[r2SCAN on HSE06 geometries] hexagonal gallium mononitride, interstitial W (W_i), charge +3, spin 1/2, about Cs symmetry, nucleus: Ga with 4 N at 1.90 to 1.97 Å, 2.95 Å from the atom with the most spin, mean of 2 alike: quadrupole coupling eQVzz/h of ⁶⁹Ga = -23.8 MHz, net spin on the atom (in its Voronoi cell) = 0.012 electrons